DFT results

r2SCAN+rVV10 run on C16TeS2 in P1, #1, NSP calculation finished: ρ = 2.62 g/cc, E_coh = 6.92 eV atom⁻¹
DFT (r2SCAN) run on Zr3Cu5 intermetallic in Fmm2, #42 (remark: the magnetic order is undecided) finished: max. atomic moment = 0.11 μ_B, saturation magnetization = 0.02 T, modulus of the electron spin polarization P(EF) = 2 %
DFT (r2SCAN) run on actinium iron germanide (AcFe2Ge2) in I4/mmm, #139 finished: max. atomic moment = 2.74 μ_B, saturation magnetization = 0.00 T, modulus of the electron spin polarization P(EF) = 0.00 %, energy of the lowest non-ferromagnetic order relative to the ferromagnetic state = -41 meV per magnetic atom
r2SCAN+rVV10 run on FeBi in P63/mmc finished: formation enthalpy = 0.35 eV atom⁻¹